First-principles data

According to DFT-PBEsol, monoclinic ordered Ga0.5Al1.5O3 in No. 6 (+2.4% biaxial strain in the (001) plane, other dimensions held) has an average distance from each atom to its closest neighbor of 1.909 Å, a minimum distance from O to its nearest neighbors of 1.769 Å and a maximum first-shell O–neighbour separation r_max of 2.059 Å. According to DFT-r2SCAN, bixbyite In2O3 in Ia-3 (-1% biaxial strain in the (001) plane) has a ρ_calc of 7.065 g/cc, an average distance from each atom to its closest neighbor of 2.136 Å, a minimum distance from In to its nearest neighbors of 2.130 Å, a maximum first-shell In–neighbour separation r_max of 2.231 Å and a strain perpendicular to the (001) plane of 0.981 %. As measured, unstrained In2O3 (cubic, Ia-3) has a density of 7.18 g/cm³ (298 K). According to MACE-MPA-0 (machine-learned potential), orthorhombic Sc2LuAl3O9 in No. 65 has a lowest zone-centre optic mode frequency (negative when imaginary) of -271.7 cm-1. At the DFT (LDA) level, orthorhombic ordered Ge0.5Si2Sn0.5C2 in No. 44 shows an average volume per atom of 12.7 Å^3/atom. At the DFT-HSE06 level, CuCr2S4 in Fd-3m (at 1.5 GPa) shows a magnetic moment of 0.76 μB/atom. Measurements on CuCr2S4 (spinel, Fd-3m) at ambient pressure find a saturation moment per atom of 0.654 μB (4 K). At the optB88-vdW level, monoclinic Pb3Ge7 in No. 8 shows an average volume per atom of 29.7 Å^3/atom. According to DFT-PBEsol, fcc Cu has an average DOS within approximately ±0.2 eV of the Fermi level of 0.298 states/eV per atom and a mean Fermi speed of 10.94 10⁵ m/s. At the PET-MAD-S 1.6 (machine-learned potential) level, cubic AlF3 shows a lowest zone-centre optic mode frequency (negative when imaginary) of 207.6 cm-1. At the DFT-PBEsol level, rhombohedral ordered CdGa0.5In1.5O4 in No. 166 (remark: doubtful) shows a hole effective mass (harmonic mean over directions) of 1.499 m0. According to GW (G0W0@PBEsol), ZrO2 in P42/nmc (+1.5% biaxial strain in the (001) plane) has a theoretical direct gap Eg,dir of 5.412 eV. In experiments on ZrO2 (tetragonal, P42/nmc), the smallest direct gap is 5.87 eV (film, nanostructure, 5 nm layers in Al2O3 nanolaminate, Al2O3 absorption subtracted, optical transmission and reflection). According to SevenNet-0 (machine-learned potential), GaAl3Se6 in Cm has a formation energy of -0.72 eV per atom. At the GLLB-SC level, MgCd2ZnTe4 in Pm (at 1.5 GPa) shows an electron band mass of 0.12 m0.